Relaxed structures from a DFT study of interstitial H next to interstitial H in Y2O3 (Ia-3)

They can include metastable forms, forms that only their symmetry keeps from distorting, and reference structures, such as a clean host or a free molecule. Many lattices were held, and may come from another functional. Learned potentials proposed many of the starting structures, and made any amorphous part.

A supercell with the defect (2 H, 48 O and 32 Y atoms), relaxed in r2SCAN:
82
Lattice="0 10.6089 0 0 0 -10.6089 -10.6089 0 0" pbc="T T T"
Y 0 0.039 -10.604
Y -2.648 7.631 -10.605
H -5.661 8.223 -9.775
O -6.811 1.318 -9.555
O -1.482 9.25 -9.559
O -3.786 3.934 -9.539
O -9.104 6.687 -9.49
O -6.219 8.914 -9.357
O -9.561 3.83 -9.255
O -1.061 1.513 -9.225
O -4.311 6.857 -9.217
O -9.176 9.541 -9.165
O -3.941 1.038 -9.139
O -6.667 4.229 -9.103
O -1.379 6.367 -9.134
Y -5.299 2.645 -8.285
Y -10.601 7.955 -8.301
Y -2.313 0.001 -7.958
Y -8.293 5.293 -7.959
Y -2.976 5.306 -7.957
Y -7.654 0.007 -7.939
Y -0.002 2.666 -7.635
Y -5.247 7.902 -7.458
O -9.224 1.027 -6.827
O -1.392 4.246 -6.825
O -6.668 6.32 -6.765
O -3.91 9.566 -6.767
O -6.358 1.487 -6.678
O -4.271 3.808 -6.672
O -9.571 6.794 -6.7
O -1.034 9.117 -6.681
O -9.122 3.909 -6.372
O -6.789 9.222 -6.41
O -1.489 1.372 -6.35
O -3.785 6.666 -6.306
Y -5.3 0.01 -5.289
Y -7.959 2.33 -5.298
Y -2.652 2.988 -5.307
Y -5.324 5.279 -5.258
Y -0.009 5.295 -5.333
Y -7.971 7.592 -5.319
Y -2.602 8.307 -5.266
Y -10.608 10.594 -5.295
O -3.81 1.375 -4.259
O -1.471 6.672 -4.258
O -9.087 9.218 -4.27
O -6.825 3.942 -4.237
O -9.568 1.497 -3.949
O -1.056 3.802 -3.944
O -9.211 6.287 -3.943
O -6.356 6.822 -3.907
O -4.242 9.123 -3.924
O -6.678 1.057 -3.813
O -3.935 4.253 -3.801
O -1.353 9.56 -3.796
Y -5.327 2.681 -2.998
Y -10.527 7.875 -2.953
Y -8.319 0.024 -2.666
Y -2.968 0.003 -2.66
Y -2.316 5.31 -2.653
Y -7.678 5.393 -2.575
Y -0.006 2.656 -2.321
Y -5.29 7.96 -2.305
O -1.386 1.067 -1.485
O -9.216 4.174 -1.514
O -3.92 6.349 -1.485
H -9.165 6.76 -1.476
O -6.715 9.562 -1.51
O -4.254 1.53 -1.39
O -6.352 3.821 -1.362
O -1.136 6.831 -1.394
O -9.658 9.253 -1.427
O -1.474 3.954 -1.056
O -9.109 1.388 -1.043
O -6.668 6.712 -0.97
O -3.833 9.259 -1.029
Y -8.133 8.202 -0.185
Y -5.305 0.09 -0.095
Y -10.519 5.4 -0.106
Y -2.627 2.343 -0.001
Y -7.966 2.987 0
Y -5.282 5.279 -0.001

A supercell with the defect (2 H, 48 O and 32 Y atoms), relaxed in HSE06:
82
Lattice="0 10.6089 0 0 0 -10.6089 -10.6089 0 0" pbc="T T T"
Y 0 0.036 -10.606
Y -2.647 7.627 -10.606
H -5.654 8.223 -9.768
O -6.807 1.318 -9.554
O -1.48 9.248 -9.556
O -3.791 3.934 -9.542
O -9.108 6.685 -9.491
O -6.209 8.914 -9.354
O -9.556 3.829 -9.252
O -1.06 1.51 -9.225
O -4.308 6.857 -9.219
O -9.175 9.539 -9.166
O -3.938 1.04 -9.14
O -6.669 4.229 -9.106
O -1.381 6.369 -9.135
Y -5.3 2.646 -8.289
Y -10.602 7.953 -8.303
Y -2.309 0 -7.957
Y -8.298 5.292 -7.958
Y -2.978 5.302 -7.959
Y -7.655 0.013 -7.935
Y -0.004 2.667 -7.631
Y -5.244 7.901 -7.454
O -9.224 1.03 -6.824
O -1.393 4.246 -6.822
O -6.67 6.324 -6.761
O -3.909 9.563 -6.763
O -6.361 1.488 -6.679
O -4.266 3.807 -6.674
O -9.569 6.79 -6.7
O -1.036 9.119 -6.68
O -1.486 1.373 -6.351
O -9.128 3.91 -6.37
O -6.784 9.225 -6.413
O -3.787 6.665 -6.312
Y -5.3 0.012 -5.29
Y -7.961 2.328 -5.297
Y -2.652 2.991 -5.306
Y -5.325 5.278 -5.26
Y -0.009 5.297 -5.33
Y -7.972 7.591 -5.318
Y -2.602 8.309 -5.264
Y 0 10.594 -5.293
O -3.815 1.377 -4.259
O -1.468 6.674 -4.253
O -9.091 9.22 -4.268
O -6.819 3.939 -4.242
O -9.566 1.494 -3.946
O -1.057 3.805 -3.943
O -9.213 6.298 -3.944
O -6.358 6.819 -3.91
O -4.243 9.125 -3.925
O -6.68 1.059 -3.816
O -3.935 4.252 -3.803
O -1.359 9.563 -3.802
Y -5.329 2.682 -3.001
Y -10.527 7.877 -2.951
Y -8.32 0.024 -2.665
Y -2.974 0.003 -2.662
Y -2.313 5.31 -2.651
Y -7.679 5.394 -2.578
Y -0.006 2.655 -2.317
Y -5.291 7.959 -2.304
O -1.388 1.066 -1.483
O -9.218 4.175 -1.512
O -3.92 6.349 -1.484
H -9.165 6.759 -1.477
O -6.713 9.56 -1.508
O -4.255 1.527 -1.389
O -6.356 3.824 -1.364
O -1.134 6.827 -1.391
O -9.646 9.252 -1.424
O -1.471 3.95 -1.059
O -9.115 1.389 -1.044
O -6.668 6.71 -0.982
O -3.834 9.257 -1.036
Y -8.131 8.199 -0.185
Y -5.3 0.089 -0.094
Y -10.518 5.399 -0.106
Y -2.626 2.339 0
Y -7.968 2.989 -0.001
Y -5.285 5.281 -0.004

A supercell with the defect (2 H, 48 O and 32 Y atoms), relaxed in PBEsol:
82
Lattice="0 10.6089 0 0 0 -10.6089 -10.6089 0 0" pbc="T T T"
Y 0.001 0.035 -10.605
H -5.615 8.19 -9.754
O -6.803 1.315 -9.552
O -1.478 9.249 -9.556
O -3.795 3.937 -9.54
O -9.113 6.688 -9.488
O -6.202 8.902 -9.364
O -9.555 3.833 -9.251
O -1.061 1.508 -9.224
O -4.32 6.863 -9.224
O -9.174 9.537 -9.167
O -3.935 1.042 -9.144
O -6.67 4.225 -9.111
O -1.386 6.373 -9.138
Y -5.299 2.645 -8.293
Y -10.603 7.954 -8.305
Y -2.306 0.003 -7.957
Y -8.301 5.292 -7.959
Y -2.984 5.306 -7.958
Y -7.652 0.012 -7.935
Y -0.003 2.668 -7.628
Y -5.249 7.906 -7.449
O -9.22 1.033 -6.82
O -1.396 4.248 -6.82
O -6.673 6.324 -6.759
O -3.906 9.567 -6.759
O -6.361 1.486 -6.681
O -4.267 3.814 -6.676
O -9.569 6.788 -6.7
O -1.036 9.125 -6.682
O -1.48 1.378 -6.352
O -9.132 3.91 -6.372
O -6.783 9.225 -6.413
O -3.791 6.668 -6.312
Y -5.3 0.014 -5.29
Y -7.96 2.326 -5.297
Y -2.653 2.996 -5.308
Y -5.326 5.279 -5.26
Y -0.01 5.298 -5.33
Y -7.973 7.589 -5.317
Y -2.602 8.314 -5.265
Y 0 10.596 -5.293
O -3.819 1.38 -4.259
O -1.465 6.677 -4.253
O -9.096 9.218 -4.267
O -6.817 3.939 -4.24
O -9.565 1.493 -3.946
O -1.058 3.81 -3.943
O -9.212 6.298 -3.94
O -6.36 6.816 -3.908
O -4.242 9.13 -3.924
O -6.682 1.061 -3.82
O -3.933 4.251 -3.808
O -1.359 9.565 -3.804
Y -5.328 2.681 -3.004
Y -10.526 7.875 -2.954
Y -8.322 0.023 -2.665
Y -2.976 0.005 -2.663
Y -2.311 5.309 -2.652
Y -7.676 5.393 -2.574
Y -0.007 2.656 -2.314
Y -5.292 7.96 -2.302
O -1.388 1.068 -1.479
O -9.215 4.172 -1.506
O -3.921 6.35 -1.481
H -9.174 6.75 -1.467
O -6.714 9.56 -1.508
O -4.254 1.522 -1.391
O -6.358 3.827 -1.366
O -1.137 6.822 -1.394
O -9.645 9.249 -1.425
O -1.468 3.95 -1.061
O -9.119 1.388 -1.046
O -6.673 6.709 -0.986
O -3.834 9.257 -1.039
Y -8.127 8.203 -0.182
Y -5.301 0.083 -0.093
Y -10.516 5.402 -0.108
Y -2.627 2.337 -0.001
Y -7.968 2.99 0.001
Y -5.287 5.279 -0.006
Y -2.647 7.626 0.001

A supercell with the defect (2 H, 48 O and 32 Y atoms), relaxed in RPBE:
82
Lattice="0 10.6089 0 0 0 -10.6089 -10.6089 0 0" pbc="T T T"
Y 0 0.039 -10.601
Y -7.966 2.985 -10.606
Y -2.649 7.633 -10.605
H -5.644 8.202 -9.772
O -6.818 1.312 -9.558
O -1.491 9.254 -9.561
O -3.78 3.937 -9.543
O -9.095 6.685 -9.489
O -6.213 8.901 -9.364
O -9.566 3.824 -9.258
O -1.058 1.522 -9.227
O -4.313 6.863 -9.221
O -9.18 9.543 -9.159
O -3.944 1.031 -9.132
O -6.665 4.231 -9.097
O -1.376 6.363 -9.129
Y -5.298 2.643 -8.284
Y -10.603 7.955 -8.3
Y -2.314 0.003 -7.957
Y -8.292 5.291 -7.958
Y -2.975 5.307 -7.958
Y -7.658 0.009 -7.937
Y -0.002 2.668 -7.635
Y -5.245 7.904 -7.456
O -9.228 1.025 -6.833
O -1.389 4.251 -6.831
O -6.666 6.315 -6.773
O -3.913 9.573 -6.774
O -6.355 1.496 -6.675
O -4.274 3.801 -6.669
O -9.576 6.8 -6.695
O -1.03 9.112 -6.678
O -9.118 3.913 -6.367
O -6.793 9.225 -6.41
O -1.494 1.371 -6.344
O -3.778 6.664 -6.304
Y -5.301 0.011 -5.289
Y -7.959 2.333 -5.297
Y -2.653 2.988 -5.307
Y -5.324 5.279 -5.259
Y -0.01 5.296 -5.332
Y -7.971 7.594 -5.32
Y -2.602 8.308 -5.265
Y 0 10.595 -5.294
O -3.806 1.373 -4.264
O -1.477 6.671 -4.261
O -9.081 9.223 -4.277
O -6.831 3.946 -4.241
O -9.572 1.505 -3.951
O -1.051 3.797 -3.946
O -9.212 6.285 -3.936
O -6.351 6.83 -3.913
O -4.247 9.116 -3.929
O -6.677 1.054 -3.807
O -3.937 4.257 -3.794
O -1.351 9.566 -3.791
Y -5.329 2.681 -2.998
Y -10.526 7.873 -2.953
Y -8.318 0.025 -2.666
Y -2.968 0.003 -2.662
Y -2.316 5.31 -2.652
Y -7.678 5.395 -2.572
Y -0.007 2.655 -2.321
Y -5.29 7.961 -2.306
O -1.385 1.064 -1.491
O -9.216 4.175 -1.521
O -3.924 6.343 -1.492
H -9.17 6.756 -1.471
O -6.712 9.566 -1.519
O -4.258 1.538 -1.386
O -6.348 3.813 -1.359
O -1.135 6.839 -1.392
O -9.662 9.248 -1.426
O -1.477 3.958 -1.05
O -9.105 1.384 -1.037
O -6.677 6.706 -0.972
O -3.823 9.263 -1.03
Y -8.135 8.2 -0.187
Y -5.305 0.091 -0.096
Y -10.514 5.404 -0.109
Y -2.626 2.344 -0.001
Y -5.282 5.276 -0.003
